First-principles data

sodium bismuthide (110) (Fm-3m), 13.4 Å thick layer | r2SCAN | ionisation energy 3.52 eV
Ba2Bi2O2Se3 (C2/m), (010) surface, 4.2 Å film | SevenNet-l3i5 (machine-learned potential) | surface energy per unit area 0.31 J m⁻²
thallium indium disulfide-II (11-20) (R-3m), 7.7 Å thick layer | WC | CBM depth below vacuum 4.52 eV
Li$_6$VBr$_8$ (lithium vanadium bromide) (I4/mmm), selenium atom occupying a bromine lattice site (6-fold site), 1 in every 16 substituted | SCAN | total spin moment per cell 5 μB | maximum site-projected spin moment 2.333 μB
PbCdSeTe (R3m), neutral antisite selenium on the tellurium sublattice, biaxial ε$_∥$ = +3%, (0001) plane in the ordered lattice's basis, cell size 28 atoms, μ$_i$ at pure-element values | LDA | defect formation enthalpy ΔH$_f$ -0.23 eV
PtPdAuIn (Pmm2), (110) surface, 9.5 Å film | PBE | surface energy per unit area 0.85 J m⁻²
Ti$_3$NbAl$_2$C$_2$ (titanium niobium aluminum carbide) (P3m1), (11-20) face, 4.6 Å thick layer | PBE | average nearest-neighbor distance 2.223 angstrom | z$_{max}$ − z$_{min}$ of the slab's atomic positions 3.006 angstrom | closest atom–atom distance 2.013 angstrom
LiNbO3-type lithium osmate (11-20) (R3c), 7.6 Å thick layer | PBEsol | average nearest-neighbor distance 1.870 angstrom | z$_{max}$ − z$_{min}$ of the slab's atomic positions 7.752 angstrom | closest atom–atom distance 1.749 angstrom